Calculated properties

When CsRbAu2 (space group Amm2) is calculated with GGA-PBEsol, the volume is 36 Å³/atom.
We ran MACE-MPA-0 (machine-learned potential) on CrPd4 (space group I4/m) (remark: not the ground state) and found that its volume is 15 Å³/atom.
We ran r²SCAN on BaSr3S4 (space group P4/mmm) and found that its volume is 29 Å³/atom.
We ran GGA-PBEsol on GeSc2Te4 (space group I-4m2) and found that its volume is 28 Å³/atom.